reaction of HF(aq) with the silicon nitride model cage Si4(NH)6 that breaks the Si–N bond of SiF-NH at one corner (remaining corners terminated with H), 1 M etchant, 3 more waters treated explicitly, associative channel / ωB97M-V/SMD//B3LYP-D4 (remark: this method missed its lab check; the change with temperature is unreliable; ωB97M-V's Si-N barriers are far below those from measured etch rates) / effective activation Gibbs energy at 80 °C (maximum rise above the lowest preceding minimum, reactants included) 40.9 kJ/mol / per-bond log10 TST rate (rate in s⁻¹) for 1 M etchant at T = 80 °C 6.8
Si-C cleavage by NH2O⁻(aq) in Si(OH)3-CH2SiH3 (cluster model for SiC or SiCO), 1 M etchant, 3 more waters treated explicitly, associative channel / ωB97M-V/SMD//B3LYP-D4 (remark: this method missed its lab check; the change with temperature is unreliable; B3LYP-D4 and ωB97M-V disagree, so the saddle may be misplaced) / effective activation Gibbs energy at 80 °C (maximum rise above the lowest preceding minimum, reactants included) 125.9 kJ/mol / per-bond log10 TST rate (rate in s⁻¹) for 1 M etchant at T = 80 °C -5.7